Calculated properties

* the gas-phase dissociative ionization e⁻ + MoO2EtCl → MoO2Cl⁺ + C2H5 + 2 e⁻: PBE0-D3(BJ)//ωB97X-D3(BJ) (remark: not checked against measurements) thermochemical onset at 0 K 12.16 eV
* W (Im3̄m), in shear on (112) along [-1-11], other stresses relaxed: r²SCAN elastic strain energy per atom at a shear strain of 19.2% 243.9 meV/atom, elastic strain energy per atom at a shear strain of 21% 276.5 meV/atom